Simulation summary

FeNbP(0 1 0) surface (space group Pnma), 7.1 Å thick film | PBEsol+DMFT | maximum dynamically screened moment of a d shell in the paramagnetic state 1.076 μB | instantaneous d-shell moment (maximum over sites) 2.015 μB | quasiparticle mass enhancement 1.784
cubic BaFeO3 (space group Pm-3m), Zr_{Ba}, on 1 of 8 sublattice sites | HSE06 (remark: doubtful) | spin polarization near the Fermi level 99.96 %
YCu3Ga2 (space group P63/mmc) | r2SCAN | average volume per atom 16.0 Å³ per atom
Ti3Ru (space group Immm), (010) surface, 4.4 Å film | HSEsol (remark: doubtful: it includes the strain energy of another functional's geometry) | surface energy σ 2.37 J/m²
NiPtTiZn (space group I-4m2), Hf_{Ti}, on 1 of 8 sublattice sites | HSEsol | average DOS within approximately ±0.4 eV of the Fermi level 0.228 states/eV per atom
Mg2Pt3Ta (space group P4/mmm), Cd_{Mg}, on 1 of 8 sublattice sites | PBEsol | substitutional energy 0.86 eV
AlBaCaPt (space group R3m), La_{Ba}, on 1 of 7 sublattice sites | PBEsol | substitutional energy -0.08 eV
NaCuZr2F11 (space group P-1), neutral Na-on-Zr antisite, 30-atom cell | r2SCAN | mean radial displacement of the defect's first coordination shell (positive outward) 0.203 Å | displacement d_max of the most displaced host atom 0.816 Å
rhodochrosite (CMnO3) (space group R-3c), V_{Mn}⁰, 40-atom simulation cell | r2SCAN+rVV10 | total spin moment per cell 3 μB | maximum local spin moment 4.572 μB
HgKTeTl(1 1 0) surface (space group F-43m), 11.3 Å thick film | r2SCAN (remark: doubtful: the cells may differ in a second way, such as a distortion that only some of them made, so their differences needn't come from the stated change) | surface energy σ 0.17 J/m²
C3Hf2N4Zr5 (space group Cm), C_{N}⁰ (site 3 of 4), 42-atom simulation cell | HSE06 | average DOS within approximately ±0.4 eV of the Fermi level 0.186 states/eV per atom
IrRh2Ta3 (space group P4/mmm), Rh_{Ta}⁰ (next to 8 Rh and 4 Ta), 24-atom simulation cell | HSE12s | average DOS within approximately ±0.4 eV of the Fermi level 0.625 states/eV per atom
MgSeSiTe3Tl2 (space group Cm) | PBEsol | E_f -0.42 eV/atom
Pb6SeTe5 (space group Pmmm), V_{Pb}⁰ (site 1 of 4), 24-atom simulation cell | vdW-DF-cx | computed maximum gap around the Fermi energy 0.847 eV | computed HOMO-LUMO energy gap ΔEHL 0.000 eV
Al2Ga2Mg(1 0 0) surface (space group I4/mmm), 6.2 Å thick film | HISS | average DOS within approximately ±0.2 eV of the Fermi level 0.300 states/eV per atom
ScMo2Al4 (space group I4/mmm), (101) surface, 16.5 Å film | HSE06 | average DOS within approximately ±0.2 eV of the Fermi level 0.312 states/eV per atom
AuCl2 (space group Cmce) | LDA | average DOS within approximately ±0.4 eV of the Fermi level 0.538 states/eV per atom
NSnY2(10-10) surface (space group P6_3/mmc), 15.1 Å thick film | r2SCAN | average nearest-neighbor distance 2.569 Å | film thickness t from the outermost nuclear positions 14.13 Å | min. internuclear distance 2.290 Å
SnMoS3Se (space group C2/m), sheet, 1 layer | r2SCAN+rVV10 | cleavage energy Ecl 0.32 J/m²
K2NaIrCl6 (space group I4/m), S substituting for Cl (2-fold site), 1 in 18 | HSE06 (remark: doubtful: it includes the strain energy of another functional's geometry) | substitutional energy 2.21 eV
CdZn4SSe4 (space group I-4m2), (100) surface, 4.0 Å film | PBEsol | valence band maximum below the vacuum level 5.57 eV
Al13Co4 (space group Pnnm) | r2SCAN | E_f -0.35 eV/atom
CsPb2Cl5 (space group Immm), (100) surface, 10.8 Å film | r2SCAN | average nearest-neighbor distance 2.938 Å | film thickness t from the outermost nuclear positions 10.18 Å | min. internuclear distance 2.781 Å
Sb2SSe2 (space group R3m) | rVV10 | single-crystal elastic constant C33 46.49 GPa | single-crystal elastic constant C44 24.45 GPa | Poisson's ratio (Voigt–Reuss–Hill average) 0.258